DFT results

| compound | symmetry | case | functional | remark | result |
|---|---|---|---|---|---|
| Nb2CO | R-3m | - | r²SCAN | - | average DOS within approximately ±0.4 eV of the Fermi level 0.298 states/eV per atom |
| BiRuO3 | R3c | - | PBE+U | doubtful | average DOS within approximately ±0.4 eV of the Fermi level 0.575 states/eV per atom |
| MoNiCuAl | Pmmm | - | LDA | doubtful: the average over energy may be far from the value at the Fermi level itself, and can even change the other way | average DOS within approximately ±0.4 eV of the Fermi level 0.958 states/eV per atom |
| Th2Sn3Bi3 | R-3m | 1 + 1 superlattice | LDA | - | average DOS within approximately ±0.4 eV of the Fermi level 0.615 states/eV per atom |
| LaAg2 | P6/mmm | - | r²SCAN+D3(BJ) | - | average DOS within approximately ±0.4 eV of the Fermi level 0.747 states/eV per atom |
| InAlNAs | Pmm2 | - | LAK | - | average DOS within approximately ±0.4 eV of the Fermi level 0.239 states/eV per atom |
| HfTiV2C2N2 | P4/mmm | superlattice, 2/2 stacking | PBE | - | average DOS within approximately ±0.4 eV of the Fermi level 0.594 states/eV per atom |
| fcc Ru | - | - | PBE+SOC | - | average DOS within approximately ±0.4 eV of the Fermi level 1.121 states/eV per atom |
| MnNi3Al4 | P4/mmm | - | WC | - | average DOS within approximately ±0.4 eV of the Fermi level 0.471 states/eV per atom; spin polarization near EF -13.92 %; maximum atom-resolved spin moment 2.040 μ_B |
| TaNbC2 | P-6m2 | - | AM05 | - | average DOS within approximately ±0.4 eV of the Fermi level 0.756 states/eV per atom |
| NiPdGe2 | Pmn2_1 | superlattice, 2/2 stacking | PBEsol | - | average DOS within approximately ±0.4 eV of the Fermi level 0.320 states/eV per atom |
| Ni2SnBi | P-6m2 | 1 + 1 superlattice | LDA | - | average DOS within approximately ±0.4 eV of the Fermi level 0.543 states/eV per atom |
| MnFeCo2 | Immm | - | WC | - | average DOS within approximately ±0.4 eV of the Fermi level 1.165 states/eV per atom; spin polarization near EF -7.39 %; maximum atom-resolved spin moment 2.569 μ_B |
| HfVO4 | I-4m2 | - | PBEsol | doubtful | average DOS within approximately ±0.4 eV of the Fermi level 0.440 states/eV per atom; spin polarization near EF 91.76 % |
| ZrSnSe2S2 | P2/m | superlattice, 2/2 stacking | PBE+D3(BJ) | - | average DOS within approximately ±0.4 eV of the Fermi level 0.204 states/eV per atom |
| Ta2CN | P-6m2 | superlattice, 1/1 stacking | RPBE | - | average DOS within approximately ±0.4 eV of the Fermi level 0.509 states/eV per atom |
| SnPbCSi | Pm | superlattice, 4/4 stacking | r²SCAN | - | average DOS within approximately ±0.4 eV of the Fermi level 0.164 states/eV per atom |
| Ta2Nb2Si3Ge | Pm | - | PBEsol | - | average DOS within approximately ±0.4 eV of the Fermi level 0.431 states/eV per atom |
| MoWN2 | P3m1 | superlattice, 2/2 stacking | BLYP | - | average DOS within approximately ±0.4 eV of the Fermi level 0.373 states/eV per atom |
| HfTiC2 | C2/m | - | PBE | - | average DOS within approximately ±0.4 eV of the Fermi level 0.162 states/eV per atom |
| Ta2MoWN4 | P-6m2 | 1 + 1 superlattice | LDA | - | average DOS within approximately ±0.4 eV of the Fermi level 0.418 states/eV per atom |
| Ru2Pt2GeSi3 | Pm | - | revPBE | - | average DOS within approximately ±0.4 eV of the Fermi level 0.237 states/eV per atom |
| TiMoGe2 | P-6m2 | - | PBE | - | average DOS within approximately ±0.4 eV of the Fermi level 0.651 states/eV per atom |
| HfZrTa2S8 | P2/m | - | PBE+D3(BJ) | - | average DOS within approximately ±0.4 eV of the Fermi level 0.346 states/eV per atom |